First-principles data

Compound & Symmetry & Method & Formation enthalpy [eV atom⁻¹] & lab value \\
\hline
ZrNbI₅ & P-1, no. 2 & r2SCAN+D4 & -0.89 & - \\
KCrSe₂ & Fd-3m, no. 227 & r2SCAN & -1.04 & - \\
Nb₂RhB₂H & P4/mbm, no. 127 & r2SCAN & -0.56 & - \\
Bi3CuO4Br2 & Amm2 & r2SCANh & -1.08 & - \\
PdBrCl & P-1, no. 2 & r2SCAN+rVV10 & -0.52 & - \\
GeP & C2/m, no. 12 & r2SCAN & 0.04 & - \\
NaLi2AlF6 & P42/n & r2SCAN & -3.45 & - \\
Na₃LaSb₂ & Amm2, no. 38 & r2SCAN+rVV10 & -0.81 & - \\
PF5 & P63/mmc & r2SCAN+D4 & -2.81 & - \\
CsCoS₂ & Cmcm, no. 63 & r2SCAN & -0.79 & - \\
ReO₃ & Pnna, no. 52 & PBE & -1.48 & ReO3 (Pm-3m): formation enthalpy = -605 kJ/mol (298 K) \\
K₁₃Fe₄O₁₇ & I-4, no. 82 & r2SCAN+U & -1.41 & - \\